Calculated properties

Task: estimate the r2SCAN+rVV10 result for the (010) surface of Ta4WTiC6 (C2/m) (4.7 Å film).
Answer: density of states N(E) averaged over approximately EF ± 0.2 eV 0.596 states/eV per atom

Q: What does DFT-r2SCAN give for the pyrite PdSe2(001) surface (15.8 Å film)?
A: The density of states N(E) averaged over approximately EF ± 0.2 eV is 0.484 states/eV per atom.